Computed values

- GaN(0001), with three Cl for every four top Ga atoms, etch step *GaCl + HCl(g) → *GaCl-Cl + H (on 1 N) (HCl splitting its H-Cl bond), N site with initial N–Ga bond lengths of 1.93, 1.94, 1.95 and 1.98 Å, cell area 1.05 nm²: HSE06-D3(BJ)//r2SCAN+rVV10 (remark: not checked against measurements; a higher saddle may lie on the way; a lower path may exist; the polar slab has an unscreened field; the saddle covers only a later part of the step) activation energy from the adsorbed state 2.05 eV, energy of the TS referenced to the separated reactants 1.83 eV, E_a,overall (largest rise from any state to a later one) 2.05 eV
- clean (010)-oriented NiSi surface (Pnma convention, b shorter than a and c), Ga atom (bonded to 3 C, and to 2 Ni of the surface) of intact adsorbed GaEt3, surface coverage 0.89 nm⁻²: PBEsol ΔSCF on r2SCAN+rVV10 geometries (remark: its lab check passed, but had no case like this; the thin slab distorts; the surface is metastable, as it has a lower form; partly dissociated, with a bond stretched by over 18%; its calibration, in a metal, may not carry over; at best metastable, as a reacted form is lower) Ga 2p3/2 binding energy (referenced to the Fermi level, calibrated to one measured line) 1116.13 eV
- gas-phase dissociation Re(OMe) → Re + OCH3: ωB97M-V//ωB97X-D3(BJ) (remark: not checked against measurements) BDE at 0 K 2.74 eV
- parallel bilayer of H-WTe2 on H-MoTe2 sliding from AbA BcB to AbA CaC stacking, sites labeled bottom to top, uppercase for anions and lowercase for cations, strained to the same lattice parameter: LDA (remark: not checked against measurements) peak interlayer shear stress on sliding from AbA CaC stacking 661 MPa
- α-cristobalite SiO2(101) slab bearing 4.9 single silanols (≡Si-OH) per square nanometer of surface, band of the O-H stretch of hydrogen-bonded OH bonded to Si (one mode per cell) at the reacting site after the step O-HfCl3* + N2H4 → O-HfCl2(NHNH2)* + HCl (earlier: HfCl4 binds at O-H and loses Cl as HCl), supercell cross-section 1.6 nm²: r2SCAN+rVV10 (remark: such values missed their lab check in r2SCAN+rVV10; the product may have lower forms) ω_harm 3273 cm⁻¹, ω_harm (D in place of H) 2389 cm⁻¹
- RuSi (space group Pm-3m, no. 221), interstitial O: r2SCAN (remark: not checked against measurements) ΔE_f relative to the most stable O site (Ru-rich limit set by E_f = 0 for a native defect) 1.69 eV, ΔE_f relative to the most stable O site (Si-rich limit set by E_f = 0 for a native defect) 2.42 eV, E_f − E_f,min for O sites at mid-range chemical potentials 2.05 eV
- isolated K⁰–V⁰ atom pair, ΔE = E_pair − ΣE_atom, lowest electronic state identified: scalar-relativistic Hartree-Fock (remark: not checked against measurements) interaction energy ΔE_int at 0.2 Å 8412.6 eV, interaction energy ΔE_int at 0.25 Å 5335.3 eV, interaction energy ΔE_int at 0.3 Å 3503.2 eV, interaction energy ΔE_int at 0.35 Å 2393.4 eV, interaction energy ΔE_int at 0.4 Å 1680.5 eV, interaction energy ΔE_int at 0.45 Å 1212.4 eV
- W (space group Im-3m, no. 229), Li solute atom at an W lattice site, coherent TB on (112),: r2SCAN (remark: not checked against measurements; the reference site may not be converged) segregation energy at the site closest to the fault plane (negative = bound) 0.190 eV, segregation energy at the lowest-energy site near the fault (negative = bound) -0.282 eV
- amorphous Si3N4, surface groups: 4.3 NH2/nm² + 4.3 NH/nm², tetrakis(dimethylamido)hafnium adsorbed on a full inhibitor layer of butylamine (bound by BuNH2 → C4H11N*; 1.7 per nm²), less one molecule per cell,, simulation cell cross-section 1.16 nm²: transition-state theory on rev-vdW-DF2//r2SCAN+rVV10 (remark: not checked against measurements; one patch of a glass that a learned potential made; the slab has a lower form; with estimated vibrations) activation energy of non-dissociative desorption at 250 °C (Arrhenius) 1.15 eV, base-10 logarithm of the rate constant for desorption of the intact molecule in s⁻¹ at 150 °C 10.1, base-10 logarithm of the rate constant for desorption of the intact molecule in s⁻¹ at 250 °C 12.7
- the gas-phase reaction HfCl3(OSiH3) → HfCl2(OSiH3) + Cl: ωB97M-V//PBE0-D3(BJ) (remark: not checked against measurements) BDE at 298 K 510.4 kJ mol⁻¹, ΔG_rxn at 298 K and 1 bar 464 kJ mol⁻¹, ΔG_rxn at 500 K and 1 bar 431 kJ mol⁻¹, ΔG_rxn at 700 K and 1 bar 399 kJ mol⁻¹
- dissociative (e,2e) reaction of gas-phase NCO leading to neutral CN and the O⁺ ion, parent molecule: the neutral radical of the isocyanato ligand: ωB97M-V//ωB97X-D3(BJ) (remark: not checked against measurements; unsure, as CCSD(T) disagrees) thermodynamic energy threshold E_thr at 0 K 19.95 eV
- solid Cu(thd)2, molecular crystal, space group P21/c, 2 formula units per primitive cell: r2SCAN-D4//rev-vdW-DF2 (remark: the same calculation in rev-vdW-DF2 missed its lab check on differences between like compounds) static sublimation energy without vibrational contributions 135.2 kJ mol⁻¹, Δ_subH at 298 K 131.9 kJ mol⁻¹, D4 dispersion contribution to the static sublimation energy 90.7 kJ mol⁻¹
- clean Si(001)-2×1, strained by −1.5% in its plane, reaction Al (second layer) + Si (top layer) → Al (top layer) + Si (second layer) (direct exchange between the top two layers; the two bonded atoms swap places directly, with no adatom or vacancy to help), 2.29 nm² cell: transition-state theory on rev-vdW-DF2//r2SCAN+rVV10 (remark: not checked against measurements; the reference surface relaxed to a lower form) log k (base 10, s⁻¹), 400 °C 5.6, log k (base 10, s⁻¹), 600 °C 7.4, log k (base 10, s⁻¹), 800 °C 8.6, log k (base 10, s⁻¹), 1000 °C 9.4
- gaseous FeF3, name: iron trifluoride: ωB97X-D3(BJ) iron–fluorine distance (centre to ligand) 1.754 angstrom, θ_F-Fe-F 120 °
- bare r-TiO2(110) (rutile phase), surface O atom (bonded to 2 Ti, and to Hf of the adsorbate; level with the adsorbate-free surface's top heavy atom; one of 2 alike) beside the adsorbed product of the step Hf(NMe2)4 → Hf(NMe2)3* + NMe2*, surface coverage 0.87 nm⁻²: r2SCAN ΔSCF on r2SCAN+rVV10 geometries (remark: its lab check passed, but had no case like this; the product may have lower forms) O 1s binding energy (referenced to the vacuum level of the adsorbate-free surface, calibrated to one measured line) 535.73 eV, O 1s core-level shift with respect to the substrate line -0.32 eV, initial-state component of the O 1s binding energy shift with respect to the substrate line -0.43 eV, final-state component of the O 1s CLS (referenced to the substrate line) 0.11 eV
- sinoite (Si2ON2), substitutional Cu impurity at the Si site: DD-RSH-CAM (remark: this method missed its lab check on levels) FWHM at 300 K of the luminescence from electron capture by a centre of charge -1 0.75 eV